DFT results

- hexagonal pentatitanium trisilicide (Ti5Si3) (P6_3/mcm), Cl at a vacancy trap on the Si sublattice: r2SCAN+rVV10 on rescaled r2SCAN geometries (remark: not checked against measurements) log10 of the vacancies per host atom needed to trap half of the Cl (100 °C) -14.9, log10 of the vacancies per host atom needed to trap half of the Cl (400 °C) -8.9, log10 of the vacancies per host atom needed to trap half of the Cl (800 °C) -6.1
- cubic platinum dialuminide (PtAl2) (Fm-3m), Cl at a vacancy trap on the Al sublattice: r2SCAN+rVV10 on rescaled r2SCAN geometries (remark: not checked against measurements; the lowest interstitial has a host atom off its site, which may take a high barrier to reach; in the undisturbed crystal it would dissolve less, bind to vacancies much more strongly and perhaps move faster) log10 of the vacancies per host atom needed to trap half of the Cl (100 °C) -8.7, log10 of the vacancies per host atom needed to trap half of the Cl (400 °C) -4.6, log10 of the vacancies per host atom needed to trap half of the Cl (800 °C) -2.8
- tetragonal iridium dioxide (IrO2) (P4_2/mnm), Cl at a vacancy trap on the Ir sublattice: PBEsol on rescaled r2SCAN geometries (remark: not checked against measurements) log10 of the vacancies per host atom needed to trap half of the Cl (100 °C) -55.1, log10 of the vacancies per host atom needed to trap half of the Cl (400 °C) -30.4, log10 of the vacancies per host atom needed to trap half of the Cl (800 °C) -19.0
- orthorhombic dinickel silicide (Ni2Si) (Pnma), Cl at a vacancy trap on the Ni sublattice, energetically preferred site on the Ni sublattice: r2SCAN+rVV10 on rescaled r2SCAN geometries (remark: not checked against measurements; the small cell strains the interstitial, raising its energy; includes the vacancy's move to another kind of site) log10 of the vacancies per host atom needed to trap half of the Cl (100 °C) -33.2, log10 of the vacancies per host atom needed to trap half of the Cl (400 °C) -18.8, log10 of the vacancies per host atom needed to trap half of the Cl (800 °C) -12.1